C2HfSb2Sc3 (P3m1), (11-20) facet, 5.1 Å slab
functional: r²SCAN
density of states within about 0.2 eV of the Fermi level: 0.429 states/eV per atom

BBrCl4Sc4 (C2/m), (0 1 0) facet, 5.3 Å slab
functional: r²SCAN
density of states within about 0.2 eV of the Fermi level: 0.638 states/eV per atom

Co5CrGa4 (P4/mmm), (1 1 0) facet, 8.0 Å slab
functional: HSE06
density of states within about 0.2 eV of the Fermi level: 0.219 states/eV per atom
spin polarisation near the Fermi level: 19.33 %
largest spin moment on one atom: 2.966 μB

Y2Pd2In (P4/mbm), (100) surface, 7.7 Å film
functional: optB86b-vdW
density of states within about 0.2 eV of the Fermi level: 0.671 states/eV per atom

NiAgIn2 (Imm2), (010) surface, 4.3 Å film
functional: PBEsol
remark: doubtful: the cells may differ in a second way, such as a distortion that only some of them made, so their differences needn't come from the stated change
density of states within about 0.2 eV of the Fermi level: 0.667 states/eV per atom

AgAlCu2 (P4mm)
functional: PBEsol
density of states within about 0.2 eV of the Fermi level: 0.276 states/eV per atom
mean Fermi velocity: 10.42 10⁵ m/s
shear modulus (Hill average): 34.29 GPa
Young's modulus (Hill average): 94.84 GPa
elastic constant C11: 144.9 GPa
elastic constant C12: 136.2 GPa

Al3Co2Cu (P4/mmm), (1 0 1) facet, 13.4 Å slab
functional: BLYP
density of states within about 0.2 eV of the Fermi level: 0.546 states/eV per atom

MgZr2 (C2/m), (10-11) surface, 8.2 Å film
functional: LDA
density of states within about 0.2 eV of the Fermi level: 1.279 states/eV per atom

Co2NiAl5 (I4mm), (100) surface, 9.9 Å film
functional: HSE12
density of states within about 0.2 eV of the Fermi level: 0.240 states/eV per atom

Ge6Mo2W (Fmmm), (0 1 0) facet, 8.2 Å slab
functional: PBEsol
density of states within about 0.2 eV of the Fermi level: 0.708 states/eV per atom

Co2Cu5 (C2/m), (100) surface, 8.2 Å film
functional: HSE12s
density of states within about 0.2 eV of the Fermi level: 0.274 states/eV per atom
spin polarisation near the Fermi level: -9.06 %
largest spin moment on one atom: 2.075 μB

inverse Heusler Mn2CoGa (F-43m), (110) surface, 8.0 Å film
functional: PBEsol
remark: doubtful
density of states within about 0.2 eV of the Fermi level: 0.948 states/eV per atom
spin polarisation near the Fermi level: 33.39 %
largest spin moment on one atom: 3.243 μB

GeSbTe3 (R3m), nanosheet, 2 monolayers
functional: r2SCAN-L
remark: doubtful
density of states within about 0.2 eV of the Fermi level: 0.487 states/eV per atom

Ag3Al3Cu2 (P3m1)
functional: PBEsol
density of states within about 0.2 eV of the Fermi level: 0.317 states/eV per atom

Ca3Pd4Zr (P4/mmm), (1 1 0) facet, 4.8 Å slab
functional: r²SCAN
density of states within about 0.2 eV of the Fermi level: 0.510 states/eV per atom

Pt5Ti3 (P4/mmm)
functional: r²SCAN
density of states within about 0.2 eV of the Fermi level: 0.478 states/eV per atom

Se4Sn3 (R-3m), nanosheet, 2 monolayers
functional: r2SCAN+rVV10
remark: doubtful
density of states within about 0.2 eV of the Fermi level: 0.413 states/eV per atom

Nb2Ti5 (C2/c), (0 0 1) facet, 10.7 Å slab
functional: r²SCAN
remark: doubtful: the cells may differ in a second way, such as a distortion that only some of them made, so their differences needn't come from the stated change
density of states within about 0.2 eV of the Fermi level: 1.263 states/eV per atom

Co2MnSe6 (C2/m)
functional: HISS
density of states within about 0.2 eV of the Fermi level: 0.284 states/eV per atom
largest spin moment on one atom: 3.816 μB

AgCa5Pd4 (P4/mmm), (1 0 1) facet, 6.9 Å slab
functional: PBEsol
remark: doubtful
density of states within about 0.2 eV of the Fermi level: 0.458 states/eV per atom

IrRh2, film with its surfaces parallel to the (001) planes, ~11 Å thick, outermost Ir replaced by Pt
functional: PBEsol
density of states within about 0.2 eV of the Fermi level: 1.308 states/eV per atom

InTa4 (I4/m), (0 0 1) facet, 3.5 Å slab
functional: r2SCAN+SOC
remark: doubtful
density of states within about 0.2 eV of the Fermi level: 0.883 states/eV per atom

Ba5Ca (Amm2), (0 1 0) facet, 8.5 Å slab
functional: LDA
remark: doubtful: the cells may differ in a second way, such as a distortion that only some of them made, so their differences needn't come from the stated change
density of states within about 0.2 eV of the Fermi level: 0.955 states/eV per atom

Sr2Au2Al (Fdd2), (100) surface, 5.4 Å film
functional: r2SCAN+D4+SOC
density of states within about 0.2 eV of the Fermi level: 0.689 states/eV per atom

AuNi3Sn3 (Cm), (0 1 0) facet, 6.0 Å slab
functional: PBEsol
density of states within about 0.2 eV of the Fermi level: 0.686 states/eV per atom

Hf3S2Se6Ta (P2/m), nanosheet, 2 monolayers
functional: BEEF-vdW
remark: doubtful
density of states within about 0.2 eV of the Fermi level: 0.374 states/eV per atom

Ca3In3PdSn2 (P-62m), (10-10) facet, 6.5 Å slab
functional: r²SCAN
density of states within about 0.2 eV of the Fermi level: 0.817 states/eV per atom

Co2Fe3Mn (Cmmm)
functional: PBEsol+SOC
density of states within about 0.2 eV of the Fermi level: 0.783 states/eV per atom
largest spin moment on one atom: 2.612 μB
largest orbital moment on one atom, in size: 0.066 μB

YAu2Ga2 (P4/nmm), (100) surface, 10.6 Å film
functional: HSE06
density of states within about 0.2 eV of the Fermi level: 0.408 states/eV per atom

AuCu2La, film with its surfaces parallel to the (11-20) planes, slab thickness of about 9 Å, indexed in the ordered cell, Au atoms nearest the surface replaced with Ag
functional: EV93
density of states within about 0.2 eV of the Fermi level: 0.627 states/eV per atom

BaGeRhSr (R3m), (11-20) facet, 6.5 Å slab
functional: mBEEF
density of states within about 0.2 eV of the Fermi level: 0.787 states/eV per atom

WCo3 (Pmmn)
functional: HSE06
density of states within about 0.2 eV of the Fermi level: 0.521 states/eV per atom
spin polarisation near the Fermi level: 5.02 %
largest spin moment on one atom: 1.634 μB